Simulation summary

## gaseous ZrCpH2, name: (cyclopentadienyl)dihydridozirconium
binary-encounter-Bethe (BEB) theory on Hartree-Fock orbitals with an ωB97M-V threshold results
remark: not checked against measurements; Hartree-Fock's electronic state may differ from DFT's
total electron-impact ionization cross section at 50 eV: 16.0 Å²
total electron-impact ionization cross section at 70 eV: 16.5 Å²
total electron-impact ionization cross section at 100 eV: 15.8 Å²
total electron-impact ionization cross section at 200 eV: 12.3 Å²
total electron-impact ionization cross section at 500 eV: 7.14 Å²
total electron-impact ionization cross section at 1000 eV: 4.31 Å²

## Si2H6* ⟶ SiH3SiH2* + H* at the Ni-terminated (100) facet of δ-phase Ni2Si (lattice constants b < a < c)
rev-vdW-DF2 results
remark: this method missed its lab check; it probably has a faster way to split
activation barrier from the adsorbed reactant: 0.02 eV
energy of the transition state relative to the gas-phase reactant: -2.98 eV

## Si-Ge bond oxidation by H2O2 + F⁻ (aqueous, SiGe cluster model Si(GeH3)(OH)2-GeH3), stepwise oxidation mechanism, with 3 additional explicit waters, etchant as a preformed complex at 1 M
ωB97M-V/SMD//B3LYP-D4 results
remark: this method missed its lab check
electronic energy of the reactant complex relative to the separated reactants: -54.1 kJ/mol
electronic energy of the first transition state relative to the separated reactants (Si-F forms): -30.9 kJ/mol
electronic energy of the first intermediate relative to the separated reactants (adduct): -44.7 kJ/mol
electronic energy of the second intermediate relative to the separated reactants (with the bond broken and a new group on the center): -59.0 kJ/mol
electronic energy of the third transition state relative to the separated reactants (Ge-O forms, O-O breaks and 2 H transfers): 0.9 kJ/mol
electronic energy of the product complex relative to the separated reactants: -525.2 kJ/mol

## amorphous phase of In-Ga-Zn-O with 2:3:1 cation stoichiometry, O atom (neighbours Ga at 1.86 Å (which has 4 O), Ga at 1.87 Å (4 O), Ga at 1.88 Å (3 O); 3.61 Å from the defect) at an O vacancy holding one H (charge 0; as H on metal; the missing O was bonded to 1 In, 1 Ga and 1 Zn; nearest metals In at 1.9 Å, Zn at 2.1 Å, Ga at 2.3 Å, In at 3.3 Å and In at 3.4 Å)
LAK on r2SCAN geometries results
remark: not checked against measurements; a learned potential made the glass; it may ionize in a larger cell; this form is never the stable one in HSE06
isotropic ¹⁷O hyperfine coupling: -53.7 MHz
principal ¹⁷O hyperfine value (smallest in size): -45.7 MHz
principal ¹⁷O hyperfine value (middle in size): -45.8 MHz
principal ¹⁷O hyperfine value (largest in size): -69.6 MHz

## sinoite (Si2ON2), iridium incorporated on the silicon sublattice (Ir_Si)
r2SCAN results
distance from the Ir atom to its nearest neighbour, O (charge +2): 1.82 Å
displacement of the Ir atom from the lattice site (charge +2): 0.18 Å
distance from the Ir atom to its nearest neighbour, O (charge +1): 1.83 Å
displacement of the Ir atom from the lattice site (charge +1): 0.24 Å
distance from the Ir atom to its nearest neighbour, O (charge 0): 1.92 Å
displacement of the Ir atom from the lattice site (charge 0): 0.31 Å

## aqueous conversion of [CoF(OH)(H2O)4]⁺ (octahedral, singlet) to [CoF(OH)(H2O)4]⁺ (octahedral, quintet)
ωB97M-V/SMD//B3LYP-D4 with 12 explicit outer waters and a learned potential's vibrations results
remark: not checked against measurements; unsure by about 10 kJ/mol
standard Gibbs energy change at 25 °C: 22.0 kJ/mol

## corundum (Al2O3), oxygen-oxygen pair (O_i–O_i), charge +2, spin 1, about C1 symmetry, nucleus: O with 1 O at 1.38 Å and 2 Al at 1.84 to 1.85 Å, part of the defect, 2.07 Å from the atom with the most spin
PBEsol on HSE06 geometries results
isotropic ¹⁷O hyperfine coupling a: -29.4 MHz
axial ¹⁷O hyperfine coupling b (A∥ = a + 2b): -21.2 MHz
quadrupole coupling eQVzz/h of ¹⁷O: -15.2 MHz
net spin on the atom (in its Voronoi cell): 0.246 electrons

## F_O in amorphous In-Zn oxide (In:Zn = 1:3), O site whose first shell was Zn (1.95, 2.00, 2.03 Å) and In (2.05 Å), electron chemical potential at the CBM, atomic chemical potentials set by ½F2 and ½O2
HSE06 results
remark: a learned potential made the glass; not checked against measurements; one site in one model
formation energy (charge +1): -0.80 eV

## clean W(110) vs. amorphous SiO2 with 4.1 OH/nm², initial uptake of trichloro(cyclopentadienyl)hafnium after the inhibitor acetic acid (100 Pa; a full layer wherever it stays), p_precursor = 10 Pa
transition-state theory on rev-vdW-DF2//r2SCAN+rVV10 (no better than guessing on published processes) results
remark: this method missed its lab check on sticking probabilities; first steps on ideal surfaces, not a film's selectivity; one patch of a glass that a learned potential made; the limits are for a further step that takes 1 s or no time; the slab has a lower form; this approach missed its lab check on selectivity; uptake on SiO2 may be too high; uptake on W(110) is rough
lower limit of log10 of the uptake rate on W(110) over that on SiO2 (150 °C): -23.8
upper limit of log10 of the uptake rate on W(110) over that on SiO2 (150 °C): -17.1

## RuH2(PF3)4* on CO-precovered Ru(0001), 5.7 CO nm⁻², slab cell with a surface area of 1.59 nm²
rev-vdW-DF2 results
remark: it may split as it lands
net Bader charge on the adsorbate: -0.54 e
work function change on adsorption: -0.25 eV
highest harmonic wavenumber of the adsorbate: 1320 cm-1

## monoclinic (P21/c) HfO2 with Ti on 6.25% of the cation sites, clamped to the polar phase's (001) plane at +2% biaxial strain, in its own lowest orientation, one quasi-random Hf30Ti2O64 cell
r2SCAN+rVV10 results
remark: not checked against measurements
shortest edge of the pseudocubic cell: 5.098 Å
middle edge of the pseudocubic cell: 5.098 Å
longest edge of the pseudocubic cell: 5.326 Å

## F_O in amorphous In-Ga oxide (In:Ga = 3:1), for E_F at the conduction band minimum and ½F2 and ½O2 reservoirs, at the oxygen site formerly bound to indium at 2.14, 2.19 and 2.28 Å
HSE06 (relaxed in HSE06) results
remark: a learned potential made the glass; not checked against measurements; one site in one model
formation energy (charge +1): -1.58 eV
formation energy (charge -1): 1.70 eV

## c-In2O3, bismuth incorporated on the indium sublattice (Bi_In), global-minimum configuration found for each charge state
HSE06 results
remark: its two charges lie on unlike sites or axes; not checked against measurements
transition level above valence band (+2/+1): 1.72 eV
pressure coefficient of the transition level's height above the valence band (+2/+1): 13 meV/GPa
pressure coefficient of the transition level's depth below the conduction band (+2/+1): 24 meV/GPa

## aqueous cleavage of the Zn-O bond of Zn(OH)(H2O)2-OZn(OH)(H2O)2 (a cluster model of an oxide of In, Ga, Zn or Sn, such as IGZO or ITO) by Cl⁻, explicit solvation by 3 further H2O, 1 mol dm⁻³ etchant, mechanism in which the metal first coordinates the new ligand
PBE0-D3(BJ)/SMD//B3LYP-D4 results
remark: this method missed its lab check; the metal has fewer neighbors than in many solids, so may react far more easily than its film; the metal may hold too few waters; ωB97M-V's barriers on metals are below measured ones; forms with a further bridge, which can be much lower, were left out
Gibbs energy barrier at 25 °C (largest rise from the reactants or any minimum reached first): 42.3 kJ/mol
log10 of the Eyring rate per bond in s⁻¹ (25 °C, 1 mol/L of etchant): 5.4

## the gas-phase dissociation SnCl2(OH2) → SnCl2 + H2O
CCSD(T)//ωB97X-D3(BJ) results
remark: not checked against measurements
bond dissociation energy at 0 K: 0.62 eV

## FeAl (Pm-3m), antiphase boundary on (112), with a shift of 1/2[11-1]
r2SCAN results
remark: this method missed its lab check
fault energy: 412 mJ/m²

## gas-phase fragmentation [GaH2(OH2)]⁻ (weakly associated fragments) → [GaH2]⁻ + H2O
ωB97M-V//ωB97X-D3(BJ) results
remark: not checked against measurements
dissociation energy at 0 K: 0.51 eV

## m-ZrO2, tantalum-hydrogen pair (Ta_Zr–H_i), C1 geometry, q = 0
PBEsol at r2SCAN's lattice results
bond length H-Ta (at the defect): 1.786 Å

## the reaction Co(iPr-amd)2* → Co(CH3CH(CH3)NC(CH2)NCH(CH3)CH3)(iPr-amd)* + H* on Si-terminated CoSi2(111) precovered with 5.4 Cl per nm², 1.49 nm² cell, iPr-amd: N,N'-diisopropylacetamidinate
harmonic transition-state theory on optB88-vdW//rev-vdW-DF2 results
remark: the same calculation in rev-vdW-DF2 missed its lab check on clean surfaces' barriers; may be too fast, as any rise to the separated fragments isn't counted
log10 of the reaction probability per collision from the gas (300 °C, if the layer doesn't block it): 0.0

## In- and Ta-codoped o-Hf0.5Zr0.5O2 (Pca2₁), In at 6.25% and Ta at 6.25% of the cation sublattice, zero pressure, single Hf14Zr14In2Ta2O64 SQS realization, uniform (no nucleation or domain walls) switching through the tetragonal phase
LDA results
remark: not checked against measurements
switching barrier: 56.3 meV per formula unit
energy of the reversed state relative to the start, with the dopants left in place: -1.9 meV per formula unit
spontaneous polarization (half the charge switched along c): 56.3 μC/cm²

## isolated neutral Mg–Cu atom pair, lowest-energy electronic solution found, classical scattering integral over the repulsive part of the pair potential, Mg impact on Cu at rest, energy as E_lab
scalar-relativistic r2SCAN results
remark: not checked against measurements
nuclear stopping cross section (at 138 eV): 155 eV Å²
nuclear stopping cross section (at 415 eV): 278 eV Å²
nuclear stopping cross section (at 1382 eV): 443 eV Å²
nuclear stopping cross section (at 4147 eV): 609 eV Å²

## W(110) clean surface, reaction Ti(NMe2)4 → Ti(NMe2)3* + NMe2* (dissociative adsorption), in-plane supercell area 1.13 nm²
r2SCAN+rVV10 results
remark: not checked against measurements
adsorption energy before reaction (negative if bound): -3.84 eV
reaction energy (from the separated reactants to the product): -3.52 eV
reaction energy (from the separated reactants to the product, at the best site found): -4.30 eV

## transition state of the gas-phase silylation WH2Cp2 + SiH4 → WH(SiH3)Cp2 + H2, singlet reaction channel
ωB97X-D3(BJ) results
W-H distance (breaking bond): 1.84 Å
W-H Mayer bond order (breaking bond): 0.45
H-Si distance (breaking bond): 1.75 Å
H-Si Mayer bond order (breaking bond): 0.55
W-Si distance (forming bond): 2.65 Å
W-Si Mayer bond order (forming bond): 0.72

## diamond cubic Si (Fd-3m), As on Si's site next to interstitial C, charge -1, Cs symmetry, local vibrational mode: the 2nd highest of 2, mainly a stretch of As-C
r2SCAN results
harmonic wavenumber: 749 cm-1
harmonic wavenumber (64-site cell, one k-point): 744 cm-1
harmonic wavenumber (¹³C in place of ¹²C at the defect's C): 724 cm-1